Simulation summary

We ran LDA on a neutral vacant Cr site (Va(Cr)) in CrNb3 (Fm-3m, cubic) (32 atoms/cell) and found that its average DOS within approximately ±0.4 eV of the Fermi level is 1.246 states/eV per atom. When the (110) surface of Fe8Ir (I4/mmm) (12.1 Å film) is calculated with vdW-DF-C09, the average DOS within approximately ±0.2 eV of the Fermi level is 0.937 states/eV per atom, the electron spin polarization in an energy window around E_F is -5.61 % and the largest local spin magnetic moment μ_spin is 2.894 Bohr magnetons. We ran HSE06+D3 on a sheet of AlB3N2P2 (Cm) (1 layer) and found that its mean nearest-neighbour (NN) spacing is 1.607 Å, its vertical distance between the top and bottom atoms is 3.384 Å, its cell parameter a is 3.041 Å and its unit cell dimension b is 5.211 Å. When a neutral vacant Fe site (Va(Fe)) in ordered FeGa0.5Al0.5 (Fm-3m, cubic) (relative to the pure elements, supercell of 32 atoms) is calculated with r2SCAN (remark: doubtful), the defect formation energy is -1.01 eV.